Computed values

At the PET-MAD-S 1.6 (machine-learned potential) level, Zr5TaRu8Ga2 (P2/m, no. 10) (remark: doubtful) shows a mixing energy relative to Zr3Ru4Ga and Ta3Ru4Ga in the R-3m structure of -24.13 meV atom⁻¹.